DFT results

We ran DFT (r2SCAN) on Pt3CaO4 in Pm-3n and found that its R at λ = 450 nm is 29 %, its R at λ = 550 nm is 39 %, its R at λ = 633 nm is 38 % and its R at λ = 650 nm is 39 %. We ran DFT (r2SCAN) on In2FeLa in Cmcm and found that its product of resistivity and electron mean free path along the least favourable axis is 71.9 ×10⁻¹⁶ Ω m². We ran DFT (r2SCAN) on Zn2Ag2Mg in C2/m and found that its d_NN(Zn–Zn) is 2.64 Å, its minimum silver–zinc bond distance d_min is 2.74 Å and its minimum magnesium–silver bond distance d_min is 2.78 Å. We ran r²SCAN+rVV10 shifted to the HSE06 gap on C18H24N6NiS4 in C2 and found that its long-wavelength index of refraction is 1.91, its optical permittivity ε_opt is 3.64, its index of refraction at 589 nm is 2.01, its optical anisotropy Δn in the long-wavelength limit is 0.354, its birefringence at 589 nm is 0.469 and its ν_d is 9.8.